Simulation summary

| Compound | Space group | Theory | Remark | Enthalpy of mixing ΔH_mix from the Pm3̄m end members Li₄Cl₃Br and Na₄Cl₃Br [meV per atom] |
|---|---|---|---|---|
| NaLi₃Cl₃Br | Pm3̄m | HSE06 | doubtful: it includes the strain energy of another functional's geometry | 18.92 |